pseudowollastonite-type strontium metasilicate / BSE on r2SCAN / oxygen K-edge XANES linear dichroic signal 2.42 Mb / E_CBM − E_peak for the first O K-edge XANES peak (BSE) 0.5 eV
TlTiSbO₆ (space group P312, no. 149) / BSE on r2SCAN / oxygen K-edge XANES linear dichroic signal 0.52 Mb / E_CBM − E_peak for the first O K-edge XANES peak (BSE) -0.1 eV
Sc₂Si₂O₇ (scandium disilicate) (space group P2₁/c, no. 14) / BSE on r2SCAN / oxygen K-edge XANES linear dichroic signal 1.108 Mb / E_CBM − E_peak for the first O K-edge XANES peak (BSE) 2.0 eV
wulfenite (lead molybdate) / BSE on r2SCAN / oxygen K-edge XANES linear dichroic signal 0.59 Mb / E_CBM − E_peak for the first O K-edge XANES peak (BSE) 1.8 eV
Ga3O3(PO4) (space group R3m) / BSE on r2SCAN / oxygen K-edge XANES linear dichroic signal 0.50 Mb / E_CBM − E_peak for the first O K-edge XANES peak (BSE) -0.4 eV
Na3AgO2 (space group Ibam) / BSE on r2SCAN / oxygen K-edge XANES linear dichroic signal 1.248 Mb / E_CBM − E_peak for the first O K-edge XANES peak (BSE) -0.2 eV
beta-magnesium molybdate / BSE on r2SCAN / oxygen K-edge XANES linear dichroic signal 3.25 Mb / E_CBM − E_peak for the first O K-edge XANES peak (BSE) 3.0 eV
Ag₂Mo₂O₇ (silver dimolybdate) (space group P1̄, no. 2) / BSE on r2SCAN / oxygen K-edge XANES linear dichroic signal 3.04 Mb / E_CBM − E_peak for the first O K-edge XANES peak (BSE) 0.4 eV
scheelite-type BaWO4 (space group I41/a) / BSE on r2SCAN / oxygen K-edge XANES linear dichroic signal 0.59 Mb / E_CBM − E_peak for the first O K-edge XANES peak (BSE) 3.0 eV
AgVOF4 (space group P21/c) / BSE on r2SCAN / oxygen K-edge XANES linear dichroic signal 3.75 Mb / E_CBM − E_peak for the first O K-edge XANES peak (BSE) 3.3 eV
calcite-type aluminum orthoborate / BSE on r2SCAN / oxygen K-edge XANES linear dichroic signal 2.72 Mb / E_CBM − E_peak for the first O K-edge XANES peak (BSE) 2.7 eV
PtIn6Ge2O9 (space group Fm-3m) / BSE on r2SCAN / oxygen K-edge XANES linear dichroic signal 0.00 Mb / E_CBM − E_peak for the first O K-edge XANES peak (BSE) -0.6 eV
CaBi₂Ta₂O₉ (calcium bismuth tantalate) (space group Cmc2₁, no. 36) / BSE on r2SCAN / oxygen K-edge XANES linear dichroic signal 0.92 Mb / E_CBM − E_peak for the first O K-edge XANES peak (BSE) 0.4 eV
Bi₂Si₃O₉ (space group P6₃/m, no. 176) / BSE on r2SCAN / oxygen K-edge XANES linear dichroic signal 0.844 Mb / E_CBM − E_peak for the first O K-edge XANES peak (BSE) 0.4 eV
K₄Pd(PO₄)₂ (space group P1̄, no. 2) / BSE on r2SCAN / oxygen K-edge XANES linear dichroic signal 3.32 Mb / E_CBM − E_peak for the first O K-edge XANES peak (BSE) 2.8 eV
BaSrTi₂O₆ (BST50) (space group I4mm, no. 107) / BSE on r2SCAN / oxygen K-edge XANES linear dichroic signal 1.25 Mb / E_CBM − E_peak for the first O K-edge XANES peak (BSE) 0.2 eV
monoclinic barium magnesium disilicate / BSE on r2SCAN / oxygen K-edge XANES linear dichroic signal 1.41 Mb / E_CBM − E_peak for the first O K-edge XANES peak (BSE) 0.1 eV
Sr₃HoRhO₆ (space group R3̄c, no. 167) / BSE on r2SCAN / oxygen K-edge XANES linear dichroic signal 0.68 Mb / E_CBM − E_peak for the first O K-edge XANES peak (BSE) 2.2 eV
La₆MoO₁₂ (space group R3̄, no. 148) / BSE on r2SCAN / oxygen K-edge XANES linear dichroic signal 0.34 Mb / E_CBM − E_peak for the first O K-edge XANES peak (BSE) -2.0 eV
MgSeO3 (space group Pnma) / BSE on r2SCAN / oxygen K-edge XANES linear dichroic signal 2.27 Mb / E_CBM − E_peak for the first O K-edge XANES peak (BSE) 2.7 eV
CdSb₂O₆ (space group P3̄1m, no. 162) / BSE on r2SCAN / oxygen K-edge XANES linear dichroic signal 1.63 Mb / E_CBM − E_peak for the first O K-edge XANES peak (BSE) -0.8 eV
ZrGe2O6 (space group P-31m) / BSE on r2SCAN / oxygen K-edge XANES linear dichroic signal 1.30 Mb / E_CBM − E_peak for the first O K-edge XANES peak (BSE) 0.6 eV
orthorhombic holmium aluminate / BSE on r2SCAN / oxygen K-edge XANES linear dichroic signal 1.40 Mb / E_CBM − E_peak for the first O K-edge XANES peak (BSE) 0.6 eV
CaCrO4 (space group I41/amd) / BSE on r2SCAN / oxygen K-edge XANES linear dichroic signal 1.32 Mb / E_CBM − E_peak for the first O K-edge XANES peak (BSE) 3.0 eV